{"compound": "a Si dangling bond (backed by three O) near the interface of SiO2 on Si(001) (model 3)", "system": "3.6 Å into the amorphous SiO2 from interface 2, total charge 0, reaction: Si• + HF → Si-F + H", "method": "LC-ωPBE", "remark": "one path at one site in one model; the released atom ends up bonded, not free; more than one step, with one saddle converged; not checked against measurements", "energy of the transition state relative to the neutral dangling bond alone and HF in the gas [eV]": 0.79}
{"compound": "threefold-coordinated Si atom with one dangling bond and three N neighbours, near the interface between Si₃N₄ and the polar faces of Al₀.₂₅Ga₀.₇₅N", "system": "1.0 Å into the amorphous Si3N4 from interface 2, the N face, (000-1), of Al0.25Ga0.75N against Si3N4, total charge 0, reaction: Si• + HF → Si-F + H", "method": "r2SCAN", "remark": "one path at one site in one model; the released atom ends up bonded, not free; a doubtful saddle; no saddle lies above both ends; not checked against measurements", "energy of the transition state relative to the neutral dangling bond alone and HF in the gas [eV]": -0.55}
{"compound": "a Ga dangling bond (backed by three N) near the interface of SiO2 on the polar faces of Al0.25Ga0.75N", "system": "0.6 Å into the Al0.25Ga0.75N from interface 1, the metal face, (0001), of Al0.25Ga0.75N against SiO2, total charge 0, reaction: among the atoms of Ga• + HF, a step that breaks O-H and forms O-H", "method": "r2SCAN+rVV10", "remark": "one path at one site in one model; a more direct path may be much lower; more than one step, with one saddle converged; not checked against measurements", "energy of the transition state relative to the neutral dangling bond alone and HF in the gas [eV]": -0.18}
{"compound": "Ge dangling bond back-bonded to three Ge atoms near the GeO₂/Ge(001) interface", "system": "0.9 Å into the Ge from interface 1, total charge 0, reaction: Ge• + HF → Ge-F + H", "method": "HSE06", "remark": "one path at one site in one model; a route with other bond changes is lower; more than one step, with one saddle converged; not checked against measurements", "energy of the transition state relative to the neutral dangling bond alone and HF in the gas [eV]": 1.79}
{"compound": "threefold-coordinated Ga atom with one dangling bond and three N neighbours, near the interface between SiO₂ and the polar faces of GaN", "system": "0.7 Å into the GaN from interface 1, the Ga face, (0001), of GaN against SiO2, total charge 0, reaction: among the atoms of Ga• + HF, a step that breaks N-Ga, Ga-F and O-H and forms Ga-H, Ga-F and Ga-O", "method": "RPBE", "remark": "one path at one site in one model; a more direct path may be much lower; more than one step, with one saddle converged; not checked against measurements", "energy of the transition state relative to the neutral dangling bond alone and HF in the gas [eV]": 1.30}
{"compound": "near-interface Si dangling-bond defect (two Ge neighbors, one Si neighbor) in HfO₂/SiO₂/strained Si₀.₇₅Ge₀.₂₅(001) (lattice-matched in plane to Si)", "system": "0.6 Å into the Si0.75Ge0.25 from interface 4, the lower (001) face of Si0.75Ge0.25 against SiO2, total charge 0, reaction: Si• + HF → Si-F + H", "method": "RPBE", "remark": "one path at one site in one model; a route with other bond changes is lower; the released atom ends up bonded, not free; not checked against measurements", "energy of the transition state relative to the neutral dangling bond alone and HF in the gas [eV]": 1.89}
{"compound": "Si dangling bond back-bonded to three Si atoms near the HfO₂/Si(001) interface", "system": "0.6 Å into the Si from interface 1, the upper (001) face of Si against HfO2, total charge 0, reaction: among the atoms of Si• + HF, a step that breaks Si-Si, Hf-F and O-H and forms Si-F, Si-H and O-Hf", "method": "r2SCAN", "remark": "one path at one site in one model; a more direct path may be much lower; an end point may not be fully relaxed; more than one step, with one saddle converged; not checked against measurements", "energy of the transition state relative to the neutral dangling bond alone and HF in the gas [eV]": 0.44}
{"compound": "(001) silicon with a Si₂N₂O overlayer", "system": "Si dangling bond (backed by three Si, a centre of the Pb family) near the interface, 0.8 Å into the Si from interface 1, total charge 0, reaction: Si• + HF → Si-F + H", "method": "HISS", "remark": "one path at one site in one model; the released atom ends up bonded, not free; an end point may not be fully relaxed; not checked against measurements", "energy of the transition state relative to the neutral dangling bond alone and HF in the gas [eV]": 1.34, "energy of the final state relative to the neutral dangling bond alone and HF in the gas [eV]": -0.78, "reaction energy from separated reactants to separated products [eV]": 0.47}
{"compound": "Si dangling bond back-bonded to three Si atoms near the Al₂O₃/Si(001) interface", "system": "0.9 Å into the Si from interface 1, the upper (001) face of Si against Al2O3, total charge 0, reaction: Si• + HF → Si-F + H", "method": "LC-ωPBE", "remark": "one path at one site in one model; the released atom ends up bonded, not free; more than one step, with one saddle converged; not checked against measurements", "energy of the transition state relative to the neutral dangling bond alone and HF in the gas [eV]": 0.65}
{"compound": "threefold-coordinated Si atom (C_3≡Si•) near the interface of SiO₂ on polar 4H-SiC faces", "system": "0.8 Å into the 4H-SiC from interface 1, the Si face, (0001), of 4H-SiC against SiO2, total charge 0, reaction: Si• + HF → Si-F + H", "method": "HISS", "remark": "one path at one site in one model; the released atom ends up bonded, not free; more than one step, with one saddle converged; not checked against measurements", "energy of the transition state relative to the neutral dangling bond alone and HF in the gas [eV]": 1.09}
{"compound": "As DB (AsGaIn back-bonded) near Al₂O₃/In₀.₅Ga₀.₅As(001) with As termination", "system": "1.4 Å into the In0.5Ga0.5As from interface 2, the lower As-terminated (001) face of In0.5Ga0.5As against Al2O3, total charge 0, reaction: among the atoms of As• + HF, a step that breaks As-H and forms As-H", "method": "r2SCAN", "remark": "one path at one site in one model; a more direct path may be much lower; more than one step, with one saddle converged; not checked against measurements", "energy of the transition state relative to the neutral dangling bond alone and HF in the gas [eV]": 0.49}
{"compound": "dangling-bond center P2O≡In• near the interface between Al₂O₃ and an In-terminated InP(001) substrate", "system": "0.4 Å into the InP from interface 2, the lower cation-terminated (001) face of InP against Al2O3, total charge 0, reaction: among the atoms of In• + HF, a step that breaks In-O, In-O, Al-O and O-H and forms In-O, In-O, In-O and O-H", "method": "r2SCAN", "remark": "one path at one site in one model; a more direct path may be much lower; not checked against measurements", "energy of the transition state relative to the neutral dangling bond alone and HF in the gas [eV]": 0.31}
{"compound": "a Si dangling bond (backed by three O) near the interface of SiO2 on Si0.5Ge0.5(001) strained to Si", "system": "3.6 Å into the amorphous SiO2 from interface 2, total charge 0, reaction: Si• + HF → Si-F + H", "method": "r2SCAN", "remark": "one path at one site in one model; the released atom ends up bonded, not free; more than one step, with one saddle converged; not checked against measurements", "energy of the transition state relative to the neutral dangling bond alone and HF in the gas [eV]": 0.55}